crystal; space group; theory; average volume per atom [A^3/atom]
Ti₂Pt₂C; P3̄m1; DFT (r2SCAN); 13
Ta₃Co₃GaSb₂; Imm2; DFT (r2SCAN); 17
potassium thiogallate (KGaS₂); C2/c; hybrid DFT (HSE06); 25
Li3TaTe4; I-43m; DFT (r2SCAN); 25
BaSrNiCu₂; Cmcm; DFT (r2SCAN); 25
La₂SmO₃I₃; Cmme; DFT (r2SCAN); 27
BaSrScGaSnO₃; P4/nmm; DFT (r2SCAN); 19
Ti₃Re₂₃Si₃; Cm; DFT (r2SCAN); 15